When the band of the antisymmetric C-H stretch of CH3 bonded to Si (6 modes per cell) at the reacting site before the step O-SiMe3* + WF6 → O-WF5* + SiMe3F (earlier: SiMe3(NMe2) binds at O-H and loses NMe2 as HNMe2) on α-cristobalite SiO2(101) surface with 4.9 single silanol groups per nm² (1.6 nm² cell) is calculated with DFT (PBEsol) (remark: not checked against measurements; rough, from few k-points), the in-plane IR intensity per cell (x + y) is 15 km/mol.